Simulation summary

Compound  Case  Theory  Remark  Result
aqueous-phase Si-N cleavage by HF + HCl in Si(NHSiH3)(NH2)2-NH2 (SiN cluster model)  associative mechanism, 3 additional explicit waters, preformed etchant complex at 1 mol/L  PBE0-D3(BJ)/SMD//B3LYP-D4  this method missed its lab check; ωB97M-V's Si-N barriers are far below those from measured etch rates  Gibbs free energy barrier at 25 °C (largest rise from the reactants or any preceding minimum) 33.0 kJ/mol; per-bond log10 TST rate (rate in s⁻¹) for 1 M preassociated etchant at T = 25 °C 7.0
Zr-O bond-breaking step in the wet etch of Zr(OSiH3)2(OH)-OSiH3 (cluster model of Zr silicate) by aqueous HF with H3O⁺  pathway with the new ligand coordinating to the metal first, 3 additional explicit waters, preformed etchant complex at 1 mol/L  ωB97M-V/SMD//B3LYP-D4  this method missed its lab check; the metal has fewer neighbors than in many solids, so may react far more easily than its film; the metal may hold too few waters; ωB97M-V's barriers on metals are below measured ones; forms with a further bridge, which can be much lower, were left out  Gibbs free energy barrier at 25 °C (largest rise from the reactants or any preceding minimum) 28.8 kJ/mol; per-bond log10 TST rate (rate in s⁻¹) for 1 M preassociated etchant at T = 25 °C 7.7
the aqueous cleavage of the Si-O bond of Si(OH)3-OSi(OH)2F (a cluster model of SiO2) by H3PO4  3 further explicit waters, etchant at 1 mol/L, associative path  ωB97M-V/C-PCM//B3LYP-D4  this method missed its lab check  Gibbs free energy barrier at 25 °C (largest rise from the reactants or any preceding minimum) 74.5 kJ/mol; lg(k/s⁻¹) per bond from Eyring theory at 25 °C and c(etchant) = 1 mol/L -0.3
cleavage of the In–P bond by aqueous OH⁻ in the In(OH)2(H2O)-PH2 cluster model of InP  hydrolysis in 1 M etchant with 2 extra explicit solvent waters  ωB97M-V/SMD//B3LYP-D4  this method missed its lab check; the metal has fewer neighbors than in many solids, so may react far more easily than its film; the metal may hold too few waters; ωB97M-V's barriers on metals are below measured ones  Gibbs free energy barrier at 25 °C (largest rise from the reactants or any preceding minimum) 103.7 kJ/mol; lg(k/s⁻¹) per bond from Eyring theory at 25 °C and c(etchant) = 1 mol/L -5.4